{"formula": "wurtzite ZnO", "sg": "P63mc", "case": "Ag on Zn's site next to F on O's site, charge +1, spin 1/2, about Cs symmetry, nucleus: Zn with 4 O at 1.95 to 1.99 Å, 3.06 Å from the atom with the most spin, mean of 2 alike", "xc": "PBEsol on HSE06 geometries", "remark": "the isotropic part lacks core polarization", "⁶⁷Zn Fermi contact parameter a [MHz]": -4.98, "⁶⁷Zn dipolar hyperfine coupling T (A∥ = a_iso + 2T) [MHz]": 1.32}